Calculated properties

1. Mg3PdAg2 (space group P4/mmm): r²SCAN volume 17.3 Å³/atom
2. Pd12Sn3Ge (space group P4/mmm): r²SCAN states at the Fermi level 0.22 per eV per atom